{"compound": "K3Ag2MnCl9", "space_group": "P-3m1", "method": "r2SCAN+U+rVV10", "net magnetic moment μ [μ_B/atom]": 0.00}